Simulation summary

When the (11-20) facet of rhombohedral indium gallium sulfide (InGaS3) [R3c, no. 161] (film thickness 6.4 Å) is calculated with PBEsol+D3(BJ) (remark: doubtful: it includes the strain energy of another functional's geometry), the γ_surf is 0.75 J/m2.
When the (110) surface of PbGe [F-43m] (11.4 Å film) is calculated with DFT-PBE, the γ_surf is 0.51 J/m2.
We ran WC on the (10-10) facet of trigonal Al6As5P [P31m, no. 157] (film thickness 6.0 Å) (remark: doubtful: it includes the strain energy of another functional's geometry) and found that its γ_surf is 0.83 J/m2.
When a neutral Ba vacancy defect (v_Ba) (site 2 of 2) in orthorhombic barium zirconium titanium oxide (Ba3ZrTi2O9) [Cmm2, no. 35] (calculated in a cell of 30 atoms) is calculated with DFT-PBEsol (remark: doubtful: the moment doesn't fit the electron count, so bands are partly filled on this k-mesh), the net spin magnetic moment per cell is 0.561 Bohr magnetons and the maximum spin magnetic moment on a single atom is 0.089 Bohr magnetons.